DFT results

m-HfO<sub>2</sub>, Cu–La complex (Cu<sub>i</sub>–La<sub>Hf</sub>), charge +1, spin 1/2, about C1 symmetry by DD-PBE0 on HSE06 geometries → total spin population on the Cu atoms 0.62 electrons, total spin population on the Hf atoms -0.01 electrons, total spin population on the La atoms 0.00 electrons, total spin population on the O atoms 0.39 electrons